Calculated properties

Crystal, Space group, System, Functional, Remark, Result
pseudomorphic In0.5Ga0.5As/InP(001), -, mean line of the regular Ga atoms inside the In0.5Ga0.5As in a stack, PBEsol ΔSCF on HSE06 geometries, one small model of the interface; the alloy is an ordered stand-in, "difference of the Ga 2p binding energy from that of gaseous GaCl3 (the solid's counted from the valence band maximum of In0.5Ga0.5As, and the gas's from the vacuum level) -9.07 eV"
a-InGaZnO (In:Ga:Zn = 2:2:1), -, "In atom (bonded to 7 O; 3.27 Å from the defect) at interstitial H (charge -1; as a hydroxyl; nearest metals Zn at 2.6 Å, In at 2.7 Å, In at 2.8 Å, In at 3.0 Å and Ga at 3.2 Å)", DFT-r2SCAN, "such values missed their lab check, which had only other elements; a learned potential made the glass; metals trap two of the electrons, and in HSE06 such forms are almost never as stable as charge +1; includes a lasting rearrangement of the glass", quadrupole coupling C_Q of ¹¹⁵In 235 MHz; field-gradient asymmetry η 0.24
Ca-doped anatase TiO2 with 1 Ca substituting for Ti and 1 oxygen vacancy per 8 formula units, -, "space group Cm, lowest-energy configuration sampled, fully relaxed at zero pressure", DFT-PBEsol, not checked against measurements; the anatase cell is probably only metastable, "lowest zone-center optical phonon (23-atom cell, no LO-TO splitting) 51 cm-1; highest zone-center optical phonon (23-atom cell, no LO-TO splitting) 892 cm-1"
2×1-reconstructed Si(100) with each dimer atom terminated by one H, -, "reaction Si-H* + Ir(acac)3 → Si-Ir(acac)2* + Hacac (ligand exchange on a hydrogen-ended surface), lateral cell area of 1.18 nm²", rev-vdW-DF2//r2SCAN+rVV10, not checked against measurements; a structure isn't fully relaxed, "adsorption energy before reaction (negative if bound) -0.64 eV; reaction energy (from the separated reactants to the separated products) 0.66 eV; reaction energy (from the separated reactants to the separated products, at the best site found) -0.26 eV; reaction energy (from the separated reactants to the adsorbed products, before desorption) -0.18 eV"
clean Si0.75Ge0.25(001)-2×1, -, "band of the wag of SiH2 bonded to two Si (mixed with the twist of SiH2 bonded to two Si; one mode per cell) at the reacting site after the step Si2H6(g) → Si2H5* + H* (at the two atoms of one dimer (bare Si and bare Si)), 2.4 nm² cell", DFT-PBEsol, not checked against measurements; the product may have lower forms, "infrared intensity (per cell, field normal to the surface) 0.8 km/mol"
gas-phase ion-pair process e⁻ + IrH(PF3)3 → IrH(PF3)2⁺ + PF3⁻ + e⁻, -, -, B2GP-PLYP-D3(BJ)//ωB97X-D3(BJ), not checked against measurements, thermochemical threshold energy at 0 K 10.80 eV
a-InGaZnO (In:Ga:Zn = 1:3:2), -, "O atom (bonded to 1 In and 2 Ga at 1.85 to 2.22 Å), defect-free quenched configuration #2", HSE06 on r2SCAN geometries, such values missed their lab check; a learned potential made the glass, quadrupole coupling C_Q of ¹⁷O 5.07 MHz
the reaction Ti(CH3CH(CH3)O)4* + H* → Ti(CH3CH(CH3)O)3* + CH3CH(CH3)OH* on N/Ti-terminated TiN(100), -, -, RPBE//rev-vdW-DF2, this method puts whole depositions too far uphill, reaction energy (each species adsorbed separately) 0.41 eV
HCOO* on Ru(0001), -, lateral cell area: 1.02 nm², optB88-vdW//rev-vdW-DF2, lies above a mixture of thinner and denser layers in rev-vdW-DF2, "mean formation energy per adsorbate (2.9 per nm², against H2O(g), CH4(g) and H2(g)) 0.44 eV; mean formation energy per adsorbate (3.9 per nm², against H2O(g), CH4(g) and H2(g)) 0.42 eV"
tetragonal BaMg2Ge2, "I4/mmm, tetragonal", r²SCAN geometry, LAK, -, mean Fermi velocity 4.69 ×10⁵ m/s
an O vacancy near the interface of HfSiO4 on Si(001), -, "0.4 Å into the amorphous HfSiO4 from interface 1, the upper (001) face of Si against HfSiO4, total charge +1, reaction: H in the O vacancy → the vacancy + H on a nearby anion", r2SCAN + transition-state theory with a kT/h prefactor, one path at one site in one model; the products have a lower arrangement; not checked against measurements, log10 of the zero-point-corrected reverse rate per second (at 125 °C) 10.4; log10 of the zero-point-corrected reverse rate per second (at 400 °C) 11.6
solution equilibrium F^- + [Al(H2O)6]^3+ <=> [AlF(H2O)5]^2+ + H2O with water as the solvent, -, -, r2SCAN-D4/SMD//B3LYP-D4 with no outer waters, the same calculation in ωB97M-V/SMD missed its lab check; the method's mean absolute error on like measurements is 8.8 log units, log10 of the binding constant at 25 °C 26.7
"bilayer-stepped 4H-SiC(0001), otherwise H-saturated", -, "reaction C2H4(g) → C2H4* (addition to dangling bonds; one C atom bonds to each site) at an atom of a step's edge and a top atom bonded to it (bare C and bare Si), lateral cell area of 2.62 nm²", r2SCAN+rVV10, this method missed its lab check on barriers; no saddle was found, activation barrier (from the start of the path) 0.00 eV
In2O3 (Ia-3) with F on 4.17% of the O sites (1.9×10²¹ cm⁻³), -, "periodic array of neutral dopants, at the undoped r2SCAN lattice, no spin-orbit coupling", LAK on r2SCAN geometries, the same calculation in HSE06 missed its lab check, computed change in the band gap (undoped host with as many electrons in jellium) -0.014 eV; rise of the absorption edge (undoped host with as many electrons in jellium) 1.671 eV; optical effective mass (undoped host with as many electrons in jellium) 0.462 m_e; unscreened plasma energy (undoped host with as many electrons in jellium) 2.39 eV
"gadolinium-doped GaN, hexagonal BN-like polymorph with planarity enforced, 16.7% cation-site doping", -, "-1% biaxial strain relative to the wurtzite phase's (0001) plane, one Ga40Gd8N48 SQS cell", DFT (LDA), the same calculation in HSE06 missed its lab check; 4f levels left out, computed band gap (counting any defect levels) 1.75 eV
β-Si3N4, "P63/m, hexagonal", "Pb replacing Si (PbSi), global-minimum configuration found for each charge state", DFT-r2SCAN, not checked against measurements, "relaxation volume (charge -2, Fermi level at the valence band top) 12.1 Å³; relaxation volume (charge -2, Fermi level at the conduction band bottom) 7.5 Å³; slope of the formation energy with tensile biaxial strain in the (001) plane (charge -2, Fermi level at the valence band top) -410 meV/%; slope of the formation energy with tensile strain under uniaxial stress along [100] (charge -2, Fermi level at the valence band top, minimum over orientations) -284 meV/%; slope of the formation energy with tensile strain under uniaxial stress along [100] (charge -2, Fermi level at the valence band top, maximum over orientations) 34 meV/%"
low-density non-crystalline InGaZnO4 (mass density 5.24 g/cm³), -, "In atom (bonded to 5 O at 2.11 to 2.22 Å), defect-free quenched configuration #1", LAK on r2SCAN geometries, "such values missed their lab check, which had only other elements; a learned potential made the glass", quadrupole coupling C_Q of ¹¹⁵In 204 MHz
wurtzite AlN with Sc on 8.33% of the cation sites, -, "(0001) film at -2% biaxial strain, one quasi-random Al44Sc4N48 cell", DFT-PBEsol, the same calculation in r2SCAN+rVV10 missed its lab check, electromechanical coupling kt² 5.5 %
"free-standing Hf0.5Zr0.5O2 slab (parent phase: polar orthorhombic Pca21, orientation: (011), cation layers: 8)", -, "polar axis c, Hf and Zr in alternate planes, at -1.5% biaxial strain, bare, faces named by its polarization as cut", r2SCAN on r2SCAN+rVV10 geometries, "not checked against measurements; the film left that phase as it relaxed, and what it became depends on the search", "excess energy per surface area (mean of both faces, relative to the equally strained crystal) 1.354 J/m²; energy relative to the bulk monoclinic (P21/c) phase without strain 463.1 meV per cation; vacuum level at the polarization's positive face minus that at its negative face 0.00 eV"
clean Ir(111) surface, -, "C atom (in CO; bonded to O, and to Ir of the surface; one of 2 alike) of the adsorbed product of the step W(CO)5* → W(CO)4* + CO* (earlier: W(CO)6 dissociates at its bond to CO), areal coverage of 0.98 per square nanometer", r2SCAN on r2SCAN+rVV10 geometries, the product may have lower forms, "Bader charge of C (ground state) 1.01 e; Bader charge of C (with the core hole, counting its charge) 0.30 e; adsorbate's gain of Bader electrons with the core hole (which overstates the charge transfer) 1.12"
an adlayer of NO on Co/Si-terminated CoSi2(110), -, 1.21 nm² cell, RPBE//rev-vdW-DF2, not checked against measurements; the surface itself rearranges, mean adsorption energy per adsorbate (negative if bound) (10.7 per nm²) -1.35 eV; mean adsorption energy per adsorbate (negative if bound) (11.5 per nm²) -1.15 eV
gaseous BMe2(OAc)⁺, -, "doublet, cation of: (acetato)dimethylborane", ωB97X-D3(BJ), -, Hirshfeld charge on the B atom 0.25 e; least positive Hirshfeld charge on one methyl ligand 0.22 e; most positive Hirshfeld charge on one methyl ligand 0.23 e; Hirshfeld charge on the acetato ligand 0.29 e; Hirshfeld spin population on the B atom 0.20; lowest Hirshfeld spin population on one methyl ligand 0.37
aqueous-phase scission of the titanium–oxygen bond in Ti(OH)2F-OTi(OH)3 (a molecular model for TiO2) by the OH⁻ ion, -, "hydrolytic pathway, 1 M etchant, 3 added explicit waters", LC-ωPBE-D3(BJ)/SMD//B3LYP-D4, "this method missed its lab check; the metal has fewer neighbors than in many solids, so may react far more easily than its film; the metal may hold too few waters; ωB97M-V's barriers on metals are below measured ones; forms with a further bridge, which can be much lower, were left out", "Gibbs energy barrier at 25 °C (largest rise from the reactants or any minimum reached first) 41.9 kJ/mol; log10 of the Eyring rate per bond in s⁻¹ (25 °C, 1 mol/L of etchant) 5.4"
interstitial H in amorphous In-Ga-Zn oxide (In:Ga:Zn = 4:1:1), -, mean over sites, DD-PBE0, "a learned potential made the glass; not checked against measurements; some of its traps are shallow in r2SCAN, and may ionise in a larger cell", "transition level below conduction band (+1/-1) -0.58 eV; transition level below conduction band (+1/-1, after any downhill hop at each charge) -0.58 eV"